MnCoGa (P-3m1, no. 164) was studied in DFT-r2SCAN, where its calculated density equals 7.99 g/cc, its energy relative to competing phases equals 24 meV/atom, its cohesive energy Ec equals 3.83 eV/atom and its DOS at the Fermi level equals 0.51 per eV per atom.
Within DFT-r2SCAN, Sr2CuGeSi2 (Pmm2, no. 25) (spin-orbit: if heavy) is found to have an Allen-Dynes logarithmic average frequency ωln (r2SCAN, any SOC correction included) of 17.7 meV, a clean-limit λL (r2SCAN, SOC-corrected where applicable) of 74 nm, a coherence length ξ of the defect-free superconductor from r2SCAN, with any correction for spin-orbit interaction of 3904 nm and a λ × mean-squared phonon energy from r2SCAN (SOC correction included, if any) of 181 meV².
Within DFT-r2SCAN, LiPtPb4 (I4/mcm, no. 140) is found to have a calculated density of 11.46 g/cc, an energy relative to competing phases of 20 meV/atom, a cohesive energy Ec of 3.32 eV/atom and a DOS at the Fermi level of 0.38 per eV per atom.
KAuO2 (Pmmm, no. 47) was studied in DFT-HSE06, where its calculated Eg equals 2.87 eV.
V3Zn (Pm-3n, no. 223) (start: r²SCAN) was studied in G0W0 from r2SCAN, where its excited-electron lifetime at 2 eV from one-shot GW equals 4.0 fs, its inelastic mean free path (IMFP) of 2 eV electrons from G₀W₀ equals 1.0 nm, its inelastic lifetime τ of 2 eV holes in the G0W0 approximation equals 3.2 fs, its inelastic mean free path (IMFP) of 2 eV holes from G₀W₀ equals 0.7 nm and its inelastic mean free path (IMFP) of 5 eV electrons from G₀W₀ equals 0.5 nm.
Within DFT-r2SCAN, B1 HfC is found to have an incompressibility of 246 GPa. Measurements on it find a bulk modulus of 241 GPa (298 K).
Within DFT-r2SCAN, Ta3Zn (Fm-3m, no. 225) is found to have an incompressibility of 183 GPa.
V-phase Sc2AlSi2 was studied in r2SCAN+rVV10, where its spectral width of the hyperbolic region equals 0.00 eV, its C* (CIE L*C*h) equals 3, its lightness index L* equals 78, its a* (CIE 1976 L*a*b*) equals -1, its CIELAB b* equals -3 and its minimum plasma energy over polarizations equals 3.34 eV.
CoZnGa2 (P4_2/mnm, no. 136) was studied in DFT-r2SCAN, where its net magnetic moment μ equals 0.00 μB/atom.
A (401)-oriented surface of Ag2GeO3 (Cmc2_1, no. 36) was studied in DFT-r2SCAN (remark: perhaps lowered by a distortion), where its specific surface energy equals 0.70 J/m².
CaMgGeO4 olivine was studied in DFT-HSE06, where its enthalpy of formation equals -2.54 eV/atom.
A (013)-oriented surface of TaCoP (Pnma, no. 62) was studied in DFT-r2SCAN, where its work function Φ equals 4.31 eV.
Within r2SCAN+U, CuTiO3 (P-1, no. 2) is found to have a calculated density of 5.04 g/cc and an energy relative to competing phases of 40 meV/atom.
Within Boltzmann equation in PET-OMat, on a structure that the potential relaxed and DFT didn't, BeFe2O4 (Pnma, no. 62) (temperature: 300) (remark: without scattering by spins) is found to have a directionally averaged lattice contribution to the thermal conductivity at 300 K (MLFF + BTE) of 11.00 W/(m K), a maximum directional lattice thermal conductivity κ_lat at T = 300 K (BTE with MLIP force constants) of 12.87 W/(m K), a phonon thermal conductivity κph in the direction where it is lowest, from the Boltzmann equation with an ML potential at 300 K of 9.28 W/(m K), a ratio of maximum to minimum directional lattice thermal conductivity at 300 K from the Boltzmann transport equation with a machine learning interatomic potential of 1.39, an average lattice thermal conductivity without isotope scattering at 300 K from the Boltzmann transport equation with a machine-learned interatomic potential of 11.03 W/(m K) and a lattice thermal conductivity along the a axis at 300 K from the Boltzmann transport equation with a machine learning interatomic potential of 9.28 W/(m K).
Within r2SCAN, for the best-conducting or the mean polarisation, ScZrN (P-6m2) (remark: above a zero of ε1 at 0.34 eV that is too damped to count) is found to have a lowest plasmon resonance energy (max-conductivity or avg. polarization) of 14.43 eV.
Within DFT-r2SCAN, HoPt2Si (Pnma, no. 62) is found to have a volume per atom of 17.2 A^3/atom.
MgHgTe2 (R3m) was studied in Boltzmann equation in r2SCAN, where its Wigner coherence term as a fraction of the total lattice thermal conductivity at 300 K (r2SCAN, Boltzmann transport) equals 3.94 %, its ratio of κL in the most conductive direction to that in the least conductive at 300 K (Boltzmann transport, r²SCAN) equals 1.53, its lattice contribution to the thermal conductivity along the least conducting axis at 300 K, calculated by solving the BTE with the r²SCAN functional equals 1.33 W/(m K), its r2SCAN Boltzmann-equation mean phonon linewidth relative to frequency at 300 K equals 5.44 % and its avg. lattice thermal conductivity (LTC) at 300 K with the r2SCAN meta-GGA equals 1.81 W/(m K).
V3Al2C (P4132) was studied in linear response in r2SCAN, where its electron-phonon coupling strength equals 0.39.
MoPd8 (I4/mmm) was studied in DFT-r2SCAN, where its incompressibility equals 201 GPa.
AuSe4S2Br2 (P-1, no. 2) was studied in rev-vdW-DF2, where its volume per atom equals 25.7 A^3/atom.
Ca2BeSi2O7 (P-42_1m, no. 113) was studied in revTPSS, where its net magnetic moment μ equals 0.00 μB/atom.
Within DFT-r2SCAN, Nb6RhAu (Pm-3, no. 200) is found to have an enthalpy of formation of -0.22 eV/atom.
Within DFT-r2SCAN, ordered ZnSiSb0.5P1.5 (C2, no. 5) is found to have a calculated Eg of 1.17 eV.
stillwellite-type LaSiBO5 (P3_1, no. 144) was studied in DFT-r2SCAN, where its largest principal value of the r2SCAN BTE lattice thermal conductivity tensor at 300 K equals 5.30 W/(m K).
Within DFT-HSE06, Ag2HgGeTe4 (I-4, no. 82) is found to have a HSE06 minimum same-k energy spacing from the lowest conduction band to the next near the conduction band minimum (up to 5 eV) of 1.83 eV.
Within r2SCAN's bands fitted to HSE06's (with spin-orbit coupling), PbSnS2 (P21/m) (temperature: 600, bands: hse06, carriers: holes, doping: 19) is found to have an input bandgap (HSE06+SOC) of 1.08 eV.
BaSn3O4 (P-62c, no. 190) (carriers: holes) was studied in PBEsol, with the gap widened to HSE06's, where its high-frequency dielectric constant with the band gap corrected to the HSE06 value equals 5.4 and its static dielectric constant with the band gap corrected to the HSE06 value equals 14.1.
LaNbGe3 (P6_3/mmc, no. 194) was studied in r2SCAN+rVV10, where its incompressibility equals 112 GPa.
Y2NS (R-3m, no. 166) was studied in r2SCANh, where its volume per atom equals 17.6 A^3/atom.
AgAlSiTe4 (I-4) was studied in DFT-r2SCAN, where its calculated density equals 5.13 g/cc, its energy relative to competing phases equals 2 meV/atom and its cohesive energy Ec equals 3.18 eV/atom.
NbW2C2 (R-3m, no. 166) was studied in DFT-r2SCAN, where its enthalpy of formation equals -0.22 eV/atom.
Hg3TeS2 (C2, no. 5) (carriers: holes, per-atom: 0.05) was studied in DFT-r2SCAN, where its superconducting critical temperature Tc at a hole concentration of 0.05 per atom in r2SCAN equals 0.0 K, its Tc (anisotropic, r2SCAN, 0.05 holes/atom) equals 0.0 K, its EPC constant λ at a p-type doping level of 0.05 holes/atom (r2SCAN) equals 0.181 and its logarithmic average phonon frequency ω_log at 0.05 holes per atom in r2SCAN equals 5.3 meV.